compound & case & functional & remark & log10 of the forward rate constant in s⁻¹ at 200 °C & log10 of the forward rate constant in s⁻¹ at 300 °C & log10 of the forward rate constant in s⁻¹ at 400 °C & lg(k_rev/s⁻¹) at 300 °C, site-normalised, unit coverages \\
\hline
CH2CHCHCH2* → CH2CHCCH2* + H* on Rh(211) precovered with 5.6 O/nm² & slab cell with a surface area of 1.07 nm² & harmonic transition-state theory on rev-vdW-DF2 & this method missed its lab check on clean surfaces' barriers; the layer rearranges into a higher form than its reference, and a lower one may exist; the search may have missed a lower arrangement of the layer & 2.6 & 4.3 & 5.6 & 8.0 \\